Simulation summary

Formula; Symmetry; Theory; Result
CaNiRuSi2; I-4m2; r²SCAN; average volume per atom 15.9 Å³/atom
RbAu5; P6/mmm; r²SCAN; "electric field gradient Vzz at Rb 4.59 ×10²¹ V/m²; asymmetry parameter of the electric field gradient at Rb 0.00; magnitude of the Rb quadrupole coupling constant 14.8 MHz; highest ν_NQR(Rb) 7.40 MHz"
TaMoCo6; Pmm2; r²SCAN; "electric field gradient Vzz at Ta -3.45 ×10²¹ V/m²; asymmetry parameter of the electric field gradient at Ta 0.73; magnitude of the Ta quadrupole coupling constant 265 MHz; highest ν_NQR(Ta) 53.5 MHz; electric field gradient Vzz at Mo -1.19 ×10²¹ V/m²; asymmetry parameter of the electric field gradient at Mo 0.63"
Pb3SeS2; C2/c; r2SCAN+rVV10; "electric field gradient Vzz at Se -1.56 ×10²¹ V/m²; asymmetry parameter of the electric field gradient at Se 0.15"
FePaTcO6; P-31c; r2SCAN+U; "in-plane (ab) electron effective mass 1.8 m_e; electron effective mass along c 4.3 m_e"
Li3SrTcN3; R-3; r²SCAN; "electric field gradient Vzz at Li 0.127 ×10²¹ V/m²; asymmetry parameter of the electric field gradient at Li 0.99; magnitude of the Li quadrupole coupling constant 0.123 MHz; highest ν_NQR(Li) 0.071 MHz; electric field gradient Vzz at Sr -6.47 ×10²¹ V/m²; asymmetry parameter of the electric field gradient at Sr 0.00"
Sc4As3Se; Pm-3m; r²SCAN; "G 63.8 GPa; Young's modulus 156 GPa; Poisson coefficient 0.22; crystal density 4.92 g/cm3; incompressibility K 92.7 GPa; universal anisotropy 0.38"
HfTiCSe; P6_3mc; r²SCAN; ρλ along the worst axis 46.4 ×10⁻¹⁶ Ω m²